{"compound": "tetragonal KLaBr4", "space_group": "P4/mmm, tetragonal", "method": "DFT (r2SCAN)", "stiffness matrix element C33 [GPa]": 35.12, "stiffness matrix element C44 [GPa]": 6.52, "Poisson's ratio from the Hill-averaged bulk and shear moduli": 0.306, "vL (polycrystal) [km/s]": 3.185, "polycrystalline shear wave velocity [km/s]": 1.685, "θD from elastic constants [K]": 172.5}
{"compound": "tetragonal Cu5PtNi2", "space_group": "I4/mmm, tetragonal", "method": "DFT (r2SCAN)", "stiffness matrix element C33 [GPa]": 228.8, "stiffness matrix element C44 [GPa]": 106.4, "Poisson's ratio from the Hill-averaged bulk and shear moduli": 0.348, "vL (polycrystal) [km/s]": 4.994, "polycrystalline shear wave velocity [km/s]": 2.408, "θD from elastic constants [K]": 355.1}
{"compound": "rhombohedral TiSeHBr", "space_group": "R3m, rhombohedral", "system": "lattice parameters set to HfSeHBr values", "method": "r2SCAN+D3(BJ)", "stiffness matrix element C33 [GPa]": 22.27, "stiffness matrix element C44 [GPa]": 8.84, "Poisson's ratio from the Hill-averaged bulk and shear moduli": 0.222}
{"compound": "tetragonal TaPd6Sb", "space_group": "P4/mmm, tetragonal", "method": "hybrid DFT (HSE06)", "stiffness matrix element C33 [GPa]": 233.5, "stiffness matrix element C44 [GPa]": 37.96, "Poisson's ratio from the Hill-averaged bulk and shear moduli": 0.371, "vL (polycrystal) [km/s]": 4.480, "polycrystalline shear wave velocity [km/s]": 2.030, "θD from elastic constants [K]": 272.2}
{"compound": "Ti2SiBiTe2", "space_group": "P-4m2", "method": "rVV10", "stiffness matrix element C33 [GPa]": 141.1, "stiffness matrix element C44 [GPa]": 30.30, "Poisson's ratio from the Hill-averaged bulk and shear moduli": 0.301}
{"compound": "trigonal Ti3ZrBi2P2", "space_group": "P3m1, trigonal", "system": "lattice parameters set to Hf3ZrBi2P2 values", "method": "DFT (PBEsol)", "stiffness matrix element C33 [GPa]": 120.8, "stiffness matrix element C44 [GPa]": 68.92, "Poisson's ratio from the Hill-averaged bulk and shear moduli": 0.221, "vL (polycrystal) [km/s]": 4.404, "polycrystalline shear wave velocity [km/s]": 2.636, "θD from elastic constants [K]": 315.3}
{"compound": "tetragonal LuSc2ZnN", "space_group": "P4/mmm, tetragonal", "method": "PBEsol+U+D3(BJ)", "stiffness matrix element C33 [GPa]": 253.5, "stiffness matrix element C44 [GPa]": 80.97, "Poisson's ratio from the Hill-averaged bulk and shear moduli": 0.211, "vL (polycrystal) [km/s]": 5.754, "polycrystalline shear wave velocity [km/s]": 3.482, "θD from elastic constants [K]": 447.5}
{"compound": "tetragonal FeRh2Ga3", "space_group": "P4/mmm, tetragonal", "method": "DFT (PBEsol)", "stiffness matrix element C33 [GPa]": 326.8, "stiffness matrix element C44 [GPa]": 102.5, "Poisson's ratio from the Hill-averaged bulk and shear moduli": 0.303, "vL (polycrystal) [km/s]": 5.767, "polycrystalline shear wave velocity [km/s]": 3.068, "θD from elastic constants [K]": 436.8}
{"compound": "rhombohedral Ti3Co4Ag", "space_group": "R-3m, rhombohedral", "method": "DFT (r2SCAN)", "stiffness matrix element C33 [GPa]": 285.2, "stiffness matrix element C44 [GPa]": 45.52, "Poisson's ratio from the Hill-averaged bulk and shear moduli": 0.375, "vL (polycrystal) [km/s]": 5.759, "polycrystalline shear wave velocity [km/s]": 2.578, "θD from elastic constants [K]": 369.8}
{"compound": "tetragonal CaCo2Sn2", "space_group": "I4/mmm, tetragonal", "method": "DFT (r2SCAN)", "stiffness matrix element C33 [GPa]": 137.3, "stiffness matrix element C44 [GPa]": 37.19, "Poisson's ratio from the Hill-averaged bulk and shear moduli": 0.297, "vL (polycrystal) [km/s]": 4.586, "polycrystalline shear wave velocity [km/s]": 2.465, "θD from elastic constants [K]": 303.3}
{"compound": "tetragonal NbIr2Al3", "space_group": "P4/mmm, tetragonal", "system": "lattice parameters set to NbNi2Al3 values", "method": "DFT (PBEsol)", "stiffness matrix element C33 [GPa]": 362.4, "stiffness matrix element C44 [GPa]": 182.6, "Poisson's ratio from the Hill-averaged bulk and shear moduli": 0.286, "vL (polycrystal) [km/s]": 6.418, "polycrystalline shear wave velocity [km/s]": 3.512, "θD from elastic constants [K]": 493.0}
{"compound": "RbRhS2", "space_group": "R-3m", "method": "WC", "stiffness matrix element C33 [GPa]": 92.72, "stiffness matrix element C44 [GPa]": 38.63, "Poisson's ratio from the Hill-averaged bulk and shear moduli": 0.275, "vL (polycrystal) [km/s]": 4.944, "polycrystalline shear wave velocity [km/s]": 2.753, "θD from elastic constants [K]": 333.0}
{"compound": "trigonal La2SiBr2", "space_group": "P-3m1, trigonal", "method": "r2SCAN+D3(BJ)", "stiffness matrix element C33 [GPa]": 25.26, "stiffness matrix element C44 [GPa]": 10.52, "Poisson's ratio from the Hill-averaged bulk and shear moduli": 0.259}
{"compound": "trigonal W2Ru", "space_group": "P-3m1, trigonal", "system": "lattice parameters set to V2Ru values", "method": "DFT (PBEsol)", "stiffness matrix element C33 [GPa]": 932.1, "stiffness matrix element C44 [GPa]": 127.4, "Poisson's ratio from the Hill-averaged bulk and shear moduli": 0.401, "vL (polycrystal) [km/s]": 6.068, "polycrystalline shear wave velocity [km/s]": 2.472, "θD from elastic constants [K]": 354.8}
{"compound": "tetragonal Ti2RuNiBi2", "space_group": "I-42d, tetragonal", "method": "hybrid DFT (HSE06)", "stiffness matrix element C33 [GPa]": 219.5, "stiffness matrix element C44 [GPa]": 51.39, "Poisson's ratio from the Hill-averaged bulk and shear moduli": 0.324, "vL (polycrystal) [km/s]": 4.631, "polycrystalline shear wave velocity [km/s]": 2.364, "θD from elastic constants [K]": 295.4}
{"compound": "trigonal FrKNaSb", "space_group": "P-3m1, trigonal", "system": "lattice parameters set to FrRbNaSb values", "method": "DFT (r2SCAN)", "stiffness matrix element C33 [GPa]": 6.28, "stiffness matrix element C44 [GPa]": 6.83, "Poisson's ratio from the Hill-averaged bulk and shear moduli": 0.198, "vL (polycrystal) [km/s]": 2.085, "polycrystalline shear wave velocity [km/s]": 1.280, "θD from elastic constants [K]": 117.9}
{"compound": "HfTiPd2Ge4", "space_group": "P4mm", "system": "on the lattice of HfTiNi2Ge4", "method": "DFT (r2SCAN)", "stiffness matrix element C33 [GPa]": 263.2, "stiffness matrix element C44 [GPa]": 96.45, "Poisson's ratio from the Hill-averaged bulk and shear moduli": 0.297, "vL (polycrystal) [km/s]": 5.474, "polycrystalline shear wave velocity [km/s]": 2.940, "θD from elastic constants [K]": 395.1}
{"compound": "rhombohedral YInF6", "space_group": "R-3, rhombohedral", "method": "DFT (r2SCAN)", "stiffness matrix element C33 [GPa]": 44.95, "stiffness matrix element C44 [GPa]": 27.91, "Poisson's ratio from the Hill-averaged bulk and shear moduli": -0.122, "vL (polycrystal) [km/s]": 2.680, "polycrystalline shear wave velocity [km/s]": 1.996, "θD from elastic constants [K]": 246.8}
{"compound": "tetragonal Ti3MoCo2Cu2", "space_group": "P4mm, tetragonal", "method": "DFT (PBEsol)", "stiffness matrix element C33 [GPa]": 231.2, "stiffness matrix element C44 [GPa]": 101.9, "Poisson's ratio from the Hill-averaged bulk and shear moduli": 0.326, "vL (polycrystal) [km/s]": 6.040, "polycrystalline shear wave velocity [km/s]": 3.070, "θD from elastic constants [K]": 433.9}
{"compound": "BaSbTe2F", "space_group": "P4/mmm", "method": "DFT (PBEsol)", "stiffness matrix element C33 [GPa]": 111.7, "stiffness matrix element C44 [GPa]": 12.85, "Poisson's ratio from the Hill-averaged bulk and shear moduli": 0.291, "vL (polycrystal) [km/s]": 3.729, "polycrystalline shear wave velocity [km/s]": 2.025, "θD from elastic constants [K]": 214.8}
{"compound": "tetragonal Rh3IrAl4", "space_group": "P4/mmm, tetragonal", "method": "hybrid DFT (HSE06)", "stiffness matrix element C33 [GPa]": 391.4, "stiffness matrix element C44 [GPa]": 130.2, "Poisson's ratio from the Hill-averaged bulk and shear moduli": 0.263, "vL (polycrystal) [km/s]": 6.440, "polycrystalline shear wave velocity [km/s]": 3.652, "θD from elastic constants [K]": 512.4}
{"compound": "rhombohedral Ga3AlBAs5", "space_group": "R3m, rhombohedral", "system": "lattice parameters set to Ga3AlBP5 values", "method": "DFT (PBEsol)", "stiffness matrix element C33 [GPa]": 241.7, "stiffness matrix element C44 [GPa]": 38.39, "Poisson's ratio from the Hill-averaged bulk and shear moduli": 0.334, "vL (polycrystal) [km/s]": 5.840, "polycrystalline shear wave velocity [km/s]": 2.915, "θD from elastic constants [K]": 368.3}
{"compound": "rhombohedral Y5N", "space_group": "R-3m, rhombohedral", "method": "DFT (r2SCAN)", "stiffness matrix element C33 [GPa]": 117.4, "stiffness matrix element C44 [GPa]": 16.59, "Poisson's ratio from the Hill-averaged bulk and shear moduli": 0.285, "vL (polycrystal) [km/s]": 4.382, "polycrystalline shear wave velocity [km/s]": 2.402, "θD from elastic constants [K]": 266.0}
{"compound": "tetragonal WMoPt2", "space_group": "P4/mmm, tetragonal", "method": "DFT (r2SCAN)", "stiffness matrix element C33 [GPa]": 492.6, "stiffness matrix element C44 [GPa]": 191.2, "Poisson's ratio from the Hill-averaged bulk and shear moduli": 0.285, "vL (polycrystal) [km/s]": 5.295, "polycrystalline shear wave velocity [km/s]": 2.903, "θD from elastic constants [K]": 388.4}